Calculated properties

the aqueous equilibrium [Ni(H2O)6]²⁺ + P2O7⁴⁻ ⇌ [Ni(P2O7)(H2O)4]²⁻ + 2 H2O (ligand, in any protonation state: pyrophosphate) was studied in LC-ωPBE-D3(BJ)/SMD//B3LYP-D4 with no outer waters (remark: the same calculation in ωB97M-V/SMD missed its lab check; the method's mean absolute error on like measurements is 8.8 log units), where its log stability constant (log₁₀ K) at 25 °C equals 29.3.